sinoite (Si2N2O), hydrogen–hydrogen complex (H_i–H_i), charge +1, spin 1/2, about C1 symmetry, nucleus: H with 1 N at 1.06 Å, part of the defect, 1.52 Å from the atom with the most spin | DFT-HSE06 (remark: this charge is never the stable one) | ¹H isotropic hyperfine coupling constant -28.7 MHz | ¹H anisotropic hyperfine constant b (A∥ = a + 2b) 27.6 MHz | atomic spin population (Voronoi partitioning) 0.052 electrons | s-orbital spin population in the atom's PAW sphere -0.006 electrons | spin-up minus spin-down p occupation in the atom's PAW sphere 0.010 electrons
CH2CHNCH2(ads) → CH2CNCH2(ads) + H(ads) on Si-terminated NiSi2(111) | optB88-vdW//rev-vdW-DF2 (remark: the same calculation in rev-vdW-DF2 missed its lab check) | forward barrier Ea,fwd, referenced to the adsorbed reactant 1.41 eV | ETS relative to the gas-phase reactant -0.56 eV
V_O near the a-Al2O3/a-InGaZnO4 interface, layer: amorphous Al2O3, distance from interface 1: 3.2 Å, bonded atoms: 4 Al, Fermi level: VBM of a-InGaZnO4, reference: O2 molecules | HISS (remark: one site in one model; the defect moves or rebonds away from this site; a lower structure may be missing; not checked against measurements) | formation energy (q = +2) -1.93 eV
hexagonal 2H-WS2 (P63/mmc) with S sites 2.08% occupied by P (7.7×10²⁰ dopants/cm³), ordered uncharged dopants in a bulk layered crystal, r2SCAN+rVV10-optimized lattice of the undoped material, spin-orbit effects ignored | HSE06 on r2SCAN+rVV10 geometries (remark: this method missed its lab check) | rigid-band c-axis hole optical mass of the dopant-free host at the same carrier concentration 0.889 mₑ | m_opt,⊥c of the pristine host under rigid-band hole doping to the same carrier concentration 0.682 mₑ